Computed values

Crystal	Space group	Case	Functional	Remark	Result
Ca$_{2}$Nd$_{2}$Mn$_{2}$O$_{9}$	P2$_{1}$/c	-	hybrid DFT (HSE06)	4f levels left out	calculated direct band gap 3.99 eV
La$_{2}$NiHfO$_{6}$ (100)	P2$_{1}$/c	-	r2SCAN+U	-	surface energy σ 1.37 J/m²
Ni$_{3}$InC	Pm$\bar{3}$m	-	DFT (r2SCAN)	-	calculated VBM–CBM gap 0.00 eV
BaCu2SnS4	P3121	-	hybrid DFT (HSE06)	-	magnetic moment 0.00 μB per atom
Zr24IrO47	P1	-	DFT (PBEsol)	-	mass density 6.16 g/cm^3; E$_{compound}$ − E$_{competing}$ phases 71 meV/atom
Ni20Ga3B6	Fm-3m	-	DFT (r2SCAN)	-	elastic shear modulus 89 GPa; tensile modulus 238 GPa
Sr$_{6}$Zn$_{3}$Ga$_{2}$Sn$_{2}$Se$_{16}$	I2$_{1}$3	-	r2SCAN+rVV10	-	mass density 4.98 g/cm^3; E$_{compound}$ − E$_{competing}$ phases 29 meV/atom; atomisation energy per atom 3.87 eV per atom
Ni2Tl2Ga	P-3m1	-	DFT (r2SCAN)	-	mass density 10.07 g/cm^3; atomisation energy per atom 3.21 eV per atom; total density of states (TDOS) at E$_{F}$ 0.499 per eV per atom
Ba$_{4}$Al$_{6}$O$_{12}$Te	I$\bar{4}$3m	-	G₀W₀@r2SCAN	-	calculated G0W0 band gap 4.81 eV
Mg2Ir6B	Fm-3m	-	DFT (r2SCAN)	-	formation energy -0.31 eV per atom
cinnabar (mercury sulfide)	-	-	G₀W₀@r2SCAN (with r2SCAN's spin-orbit coupling added)	-	calculated minimum direct band gap (G0W0+SOC) 2.40 eV; calculated difference between the direct and fundamental band gaps (G0W0+SOC) 0.05 eV
HgCd2Te3	Cmc21	-	r2SCAN+rVV10	-	magnetic moment 0.00 μB per atom
Ag$_{13}$Te	Cmcm	-	r2SCAN+rVV10	-	mass density 10.15 g/cm^3; E$_{compound}$ − E$_{competing}$ phases 11 meV/atom; atomisation energy per atom 3.13 eV per atom; total density of states (TDOS) at E$_{F}$ 0.26 per eV per atom
NiPd$_{11}$Zn$_{4}$	P$\bar{4}$2m	neutral zinc monovacancy (V$_\text{Zn}$)	DFT (r2SCAN)	-	vacancy-induced change in total magnetic moment 0.23 Bohr magnetons
Na$_{2}$Co$_{5}$O$_{10}$	C2/m	-	r2SCAN+U+rVV10	-	volume 9.7 A^3/atom
zinc orthoarsenite	Pbam	start: r²SCAN	G₀W₀@r2SCAN	-	G0W0-corrected r2SCAN minimum direct band gap 5.90 eV; minimum direct gap minus fundamental gap from G0W0 on top of r2SCAN 0.00 eV